- MgInGaO₄ in Imma: HSE06 hybrid DFT formation energy -2.1 eV/atom
- Ca3Pt2Ge3 in Cmcm: r2SCAN meta-GGA formation energy -0.9 eV/atom
- SrCa(O₂)₂ in P4/mmm: r2SCAN meta-GGA formation energy -2.1 eV/atom
- LaPtCuSn2 in P21/m: r2SCAN meta-GGA formation energy -0.8 eV/atom
- Hf₂₄Mo₈C₃₂O in Cm, nonmagnetic calculation: r2SCAN meta-GGA formation energy -0.8 eV/atom
- FeSn₁₆(BF₄)₇F₂₈ in Cm: r²SCAN+rVV10 formation energy -2.7 eV/atom
- Ag₁₆Cd₇FeSi₈O₃₂ in C2: r2SCAN meta-GGA formation energy -1.5 eV/atom
- Mo₅As₄ in I4/m: r²SCAN+rVV10 formation energy -0.3 eV/atom
- Rh₂Zr₄Te₁₃ in C2/m: r²SCAN+rVV10 formation energy -0.7 eV/atom
- Pb₇ZnTi₈O₂₄ in Pm: B3LYP formation energy -2.5 eV/atom
- Ta₃Al₂Si₄ in C2: r2SCAN meta-GGA formation energy -0.4 eV/atom
- Zn8TeSe7 in F-43m: r2SCAN meta-GGA formation energy -0.8 eV/atom
- CaGa₈Ge₃Br₃₂ in C2/m: rev-vdW-DF2 formation energy -0.8 eV/atom
- CdGaSbTe in R3m: r²SCAN+rVV10 formation energy -0.3 eV/atom
- Sc5As2Se in Pnma: r2SCAN meta-GGA formation energy -1.3 eV/atom
- Pu2Ir3Ga in R-3m: r2SCAN meta-GGA formation energy -0.8 eV/atom
- CaCu3Al2 in P6/mmm: r2SCAN meta-GGA formation energy -0.3 eV/atom
- Ag₂CuPTe₄ in I4̄: r²SCAN+rVV10 formation energy 0.0 eV/atom
- Sr₄Bi₂O in I4/mmm: r²SCAN+rVV10 formation energy -1.7 eV/atom
- DyZn₅ in P6/mmm: r²SCAN+rVV10 formation energy -0.3 eV/atom
- Mg₄HgS₅ in R3m: r2SCAN meta-GGA formation energy -1.4 eV/atom
- hexagonal TaSi₂: r2SCAN meta-GGA formation energy -0.5 eV/atom [measured: formation enthalpy = -28 kcal/mol (approximate value)]
- Y4O4S3 in Amm2: r2SCAN meta-GGA formation energy -3.2 eV/atom
- Ca₅Ni₁₇Ge₈ in Amm2: r2SCAN meta-GGA formation energy -0.4 eV/atom